First-principles data

According to LDA, As-site Sn in AgEuAs [P63/mmc, hexagonal] (Sn doping level: 25%) (remark: doubtful) has a density of states within about 0.4 eV of the Fermi level of 0.918 states/eV per atom and a spin polarisation near the Fermi level of 84.81 %.